{"formula": "R3m InGaZnO4 with 25% of the Ga atoms replaced by Si (3.1×10²¹ cm⁻³)", "case": "crystal with Ga and Zn in separate layers, periodic array of neutral dopants, at the undoped r2SCAN lattice, no spin-orbit coupling", "xc": "TASK on r2SCAN geometries", "remark": "the same calculation in HSE06 missed its lab check", "calculated change in the band gap on doping (between the host-like band edges) [eV]": -0.062}
{"formula": "SiClF3 adsorbed on C54-TiSi2(111) with Si termination", "xc": "detailed balance with unit sticking on optB88-vdW//rev-vdW-DF2", "remark": "the same calculation in rev-vdW-DF2 missed its lab check on binding energies", "log10 of the desorption rate constant in s⁻¹ (200 °C)": 12.6, "log10 of the desorption rate constant in s⁻¹ (300 °C)": 13.0, "log10 of the desorption rate constant in s⁻¹ (400 °C)": 13.3}
{"formula": "gas-phase dissociation Ru(MeCp)(NH2)⁻ → Ru(MeCp)⁻ + NH2", "xc": "ωB97M-V//ωB97X-D3(BJ)", "remark": "not checked against measurements; a ground state's spin is unsure", "dissociation energy at 0 K [eV]": 3.77}
{"formula": "low-density non-crystalline InGaZnO4 (mass density 5.24 g/cm³)", "case": "Ga atom (bonded to 4 O; 3.88 Å from the defect) at an O vacancy (charge 0; the missing O was bonded to 2 Ga and 1 Zn; nearest metals Ga at 1.7 Å, Ga at 1.8 Å, Zn at 1.9 Å, Zn at 2.9 Å and Zn at 3.6 Å)", "xc": "HSE06 on r2SCAN geometries", "remark": "such values missed their lab check; a learned potential made the glass", "quadrupole coupling C_Q of ⁷¹Ga [MHz]": -7.9}
{"formula": "gaseous AlMe2Cl", "xc": "PBE0-D3(BJ)", "dipole moment [D]": 2.12, "HOMO energy [eV]": -7.92, "calculated HOMO-LUMO gap [eV]": 7.22, "zero-point energy [kJ/mol]": 189.9, "standard entropy at 298 K [J/(mol K)]": 350, "harmonic wavenumber of the strongest infrared band [cm-1]": 748}
{"formula": "Cu2O(100) with bridging OH at an areal density of 5.6/nm², standing in for copper's native oxide", "case": "reaction C4H10O3P* + H2 → BuPO3H2 + H* at a full inhibitor layer of butylphosphonic acid (bound by BuPO3H2 + OH* → PC4H10O3* + H2O; 5.6 per nm²), 1.43 nm² cell", "xc": "rev-vdW-DF2//r2SCAN+rVV10", "remark": "r2SCAN+rVV10 missed its lab check on layers' densities and losses", "reaction energy (from the separated reactants to the adsorbed products) [eV]": 0.52, "reaction energy (from the separated reactants to the separated products) [eV]": 1.21, "desorption energy of the gaseous product [eV]": 0.69}
{"formula": "amorphous HfO2 with 6.7 OH per nm²", "case": "tetrakis(dimethylamido)hafnium adsorbed on a full inhibitor layer of benzenethiol (bound by PhSH + OH* → C6H5S* + H2O; 4.2 per nm²), 1.19 nm² cell", "xc": "HSE06-D3(BJ)//r2SCAN+rVV10", "remark": "not checked against measurements; one patch of a glass that a learned potential made", "molecular adsorption energy (negative if bound) [eV]": -0.83}
{"formula": "V2GaC MAX phase", "case": "r2SCAN structure", "xc": "HSE06", "product ρλ of resistivity and mean free path (constant mean free path, along a) [×10⁻¹⁶ Ω m²]": 9.98, "product ρλ of resistivity and mean free path (constant mean free path, along c) [×10⁻¹⁶ Ω m²]": 20.8, "product ρλ of resistivity and mean free path (constant mean free path, from the conductivity's mean over directions) [×10⁻¹⁶ Ω m²]": 12.1}
{"formula": "Mo(CH3C(CH2)(CH3)N)((CH3)3CN) adsorbed on Si-terminated tetragonal MoSi2(112)", "xc": "rev-vdW-DF2", "net Bader charge on the adsorbate [e]": -1.08, "work function change on adsorption (one adsorbate per 1.65 nm²) [eV]": -0.59, "highest harmonic wavenumber of the adsorbate [cm-1]": 3036}
{"formula": "polar orthorhombic (Pca21) ZrO2 with Nb on 12.5% of the cation sites and N on 6.25% of the anion sites", "case": "stress-free, one quasi-random Zr28Nb4O60N4 cell, single domain, axis 1 the long one and 3 along the polarization as counted from fluorite", "xc": "r2SCAN", "remark": "not checked against measurements", "piezoelectric constant d33 [pm/V]": -1.1, "piezoelectric constant d31 [pm/V]": -5.9, "piezoelectric constant d32 [pm/V]": -3.4, "piezoelectric constant d15 [pm/V]": -5.5, "piezoelectric constant d24 [pm/V]": 10.1, "piezoelectric constant d33,f of a clamped film (along c) [pm/V]": -3.65}
{"formula": "amorphous indium zinc oxide with an atomic In:Zn ratio of 1:1", "case": "O atom (bonded to 4 In; 2.86 Å from the defect) at interstitial H (charge -1; as H on metal; nearest metals In at 1.8 Å, Zn at 2.3 Å, Zn at 2.7 Å, Zn at 2.9 Å and Zn at 3.0 Å)", "xc": "r2SCAN", "remark": "such values missed their lab check; a learned potential made the glass; usually not the lowest form at this charge; includes a lasting rearrangement of the glass", "quadrupole coupling C_Q of ¹⁷O [MHz]": 1.35, "field-gradient asymmetry η": 0.80}
{"formula": "gas-phase reaction Si(SiMe3)4 → Si(SiMe3)3 + SiMe3", "xc": "a collision-limit estimate on ωB97M(2)//PBE0-D3(BJ)", "remark": "not checked against measurements", "log10 of an upper bound on the high-pressure rate constant in s⁻¹ (200 °C)": -14.8, "log10 of an upper bound on the high-pressure rate constant in s⁻¹ (300 °C)": -8.5, "log10 of an upper bound on the high-pressure rate constant in s⁻¹ (400 °C)": -4.1}